formula & space group & system & method & nearest-neighbor distance averaged over all atoms [Å] & vertical distance between the top and bottom atoms [Å] & lattice parameter a [Å] \\
\hline
rhombohedral MnSnCl$_{6}$ & R3 & nanosheet, 1 layer & rev-vdW-DF2 & 2.479 & 2.845 & 6.335 \\